Calculated properties

When the H-decorated O vacancy close to the interface of Si₄O₅N₂ on Si(001) (d_int = 0.3 Å (in a-Si₄O₅N₂, from interface #1)) is calculated with HISS (remark: one site in one model; its depth differs with its charge; the same calculation in HSE06 missed its lab check), the 0/-1 trap level above the silicon valence band edge is 1.29 eV. We ran HSE06 on a regular Si-Si bond with added 2 H near the interface of SiO2 on Si(001) (0.2 Å into the amorphous SiO2 from interface 2) (remark: one site in one model; a metastable level; the passivant doesn't stay bonded at the defect; the defect moves or rebonds away from this site; this method missed its lab check) and found that its +2/+1 trap level above the silicon valence band edge is 0.02 eV. When a Si dangling bond (backed by three Si) near the interface of Al2O3/SiO2 on Si(001) (0.7 Å into the Si from interface 4, the lower (001) face of Si against SiO2) is calculated with HSE06 (remark: one site in one model; this method failed its lab check), the 0/-1 trap level above the silicon valence band edge is 0.87 eV, the (0/-1) charge transition level below the CBM of Si is 0.25 eV, the defect level (0/-1) above EV of a-Al₂O₃ is 4.04 eV, the trap depth below the conduction band of amorphous Al₂O₃, 0/-1 transition is 1.40 eV, the defect level (0/-1) above EV of a-SiO₂ is 4.53 eV and the trap depth below the conduction band of amorphous SiO₂, 0/-1 transition is 2.95 eV. When a Si dangling bond (backed by two Si and one O) with B in place of the Si near the interface of Al2O3 on Si(001) (0.6 Å into the Si from interface 2, the lower (001) face of Si against Al2O3) is calculated with HSE06 (remark: one site in one model; one charge is only metastable; this method missed its lab check), the 0/-1 trap level above the silicon valence band edge is 1.55 eV. We ran HISS on a Si dangling bond (backed by two Si and one O) with B in place of the Si near the interface of HfO2/SiO2 on Si(001) (0.6 Å deep in Si, interface 1, top SiO₂/Si(001) interface) (remark: one site in one model; one charge is only metastable; its depth differs with its charge; the same calculation in HSE06 missed its lab check) and found that its +2/0 trap level above the silicon valence band edge is -0.84 eV and its +1/0 trap level above the silicon valence band edge is -1.70 eV. When V_O defect in the interface region of HfO₂ on Si(001) (3.2 Å inside the a-HfO₂ layer, measured from interface 2 at the lower Si (001) face, site with 3 Hf neighbours) is calculated with HSE06 (remark: one site in one model; not converged with the cell's size; a lower structure may be missing; this method missed its lab check), the +2/+1 trap level above the silicon valence band edge is 0.31 eV, the (+2/+1) charge transition level below the CBM of Si is 0.82 eV, the defect level (+2/+1) above EV of a-HfO₂ is 3.07 eV and the trap depth below the conduction band of amorphous HfO₂, +2/+1 transition is 2.48 eV. When an N dangling bond bonded to two Si, close to the interface of Si₃N₄ on (111) Si (d_int = 0.8 Å (in a-Si₃N₄, from interface #1)) is calculated with HSE06 (remark: one site in one model; the glass itself may hold the carrier; this method missed its lab check), the 0/-1 trap level above the silicon valence band edge is 0.21 eV, the (0/-1) charge transition level below the CBM of Si is 0.92 eV, the defect level (0/-1) above EV of a-Si₃N₄ is 1.70 eV and the trap depth below the conduction band of amorphous Si₃N₄, 0/-1 transition is 2.75 eV. We ran TASK on an O vacancy near the interface of Hf₀.₅Zr₀.₅O₂/SiO₂ on the Si(001) substrate (1.7 Å into the amorphous SiO2 from interface 3, the second interface of SiO2 with Hf0.5Zr0.5O2, at a site bonded to 2 Si) (remark: one site in one model; a metastable level in HSE06; not converged with the cell's size; the same calculation in HSE06 missed its lab check) and found that its +2/+1 trap level above the silicon valence band edge is 0.80 eV. When a Si vacancy near the heterointerface of Si₀.₅Ge₀.₅ coherently grown on Si(001) (3.4 Å deep on the Si side of interface 1, 4 Si bonds at the site) is calculated with HSE06 (remark: one site in one model; one charge is only metastable; this method missed its lab check), the +1/0 trap level above the silicon valence band edge is 0.20 eV and the (+1/0) charge transition level below the CBM of Si is 0.93 eV.